Simulation summary

With optB88-vdW, we obtain for ZrHf2Mo (P4/mmm, no. 123) (on the lattice of ZrTi2Mo) an average DOS within approximately ±0.2 eV of the Fermi level of 1.360 states/eV per atom and an average Fermi velocity of 4.090 10⁵ m/s.
With DFT-LDA, we obtain for CaSnF6 (P312, no. 149) (at 16 GPa) a lowest ω_opt(Γ) (< 0 if imaginary) of -50.17 1/cm, a relative permittivity εr (electronic contribution, averaged over directions) of 2.446, a long-wavelength refractive index n∞ averaged over polarisation directions of 1.564 and a birefringence (ne − no) of 0.023.
Calculations on In2AlGaS4 (Cm, no. 8) (+1% biaxial strain in the (010) plane) with r²SCAN yield an a of 11.10 Å, a b-axis lattice constant of 6.851 Å, a lattice parameter c of 6.170 Å, a theoretical density of 3.866 g/cm3, a mean distance to the closest neighbouring atom of 2.403 Å and a shortest S–neighbor distance in the first coordination shell of 2.232 Å.
Calculations on ZrTiS4Br4 (C2, no. 5) with HSE06+D3(BJ) yield a ΔHf of -1.39 eV atom⁻¹.
With TPSS, we obtain for CaAlF6 (Fm-3m, no. 225) a ΔHf of -3.20 eV atom⁻¹.
Calculations on Sr4AlGa3O10 (Fmm2, no. 42) with r²SCAN yield an average volume per atom of 13.2 Å³ per atom.
Calculations on MgScCo3Ni (R3m, no. 160) with r²SCAN yield an average volume per atom of 13.3 Å³ per atom.
Calculations on WMoGe4 (C2/m, no. 12) with rev-vdW-DF2 yield an average DOS within approximately ±0.2 eV of the Fermi level of 0.252 states/eV per atom.
Calculations on YNi2Al (P4/mmm, no. 123) with HSE yield a calculated energy band gap of 0.00 eV.
With DFT-LDA, we obtain for Cl (R-3m, no. 166) a lowest ω_opt(Γ) (< 0 if imaginary) of -58.45 1/cm.
With PBEsol+SOC, we obtain for AcRhH6 (R-3m, no. 166) (-3% biaxial strain in the (0001) plane, other dimensions held) an E_strained − E_unstrained of 10.80 meV atom⁻¹ and an avg. in-plane stress (+ = tension) of -6.062 GPa.
With DFT-LDA, we obtain for ScTaTi2P2 (I4mm) an average DOS within approximately ±0.2 eV of the Fermi level of 0.520 states/eV per atom.